| Compound | Symmetry | Method | Result |
|---|---|---|---|
| Y2HfGeN2 | P63/mmc, No. 194 | HSE | calculated VBM–CBM gap 0.00 eV |
| CsCeZnSe2S | Cmcm, No. 63 | HSE | calculated minimum vertical gap between the valence and conduction bands 3.11 eV; calculated Eg (with SOC) 3.08 eV |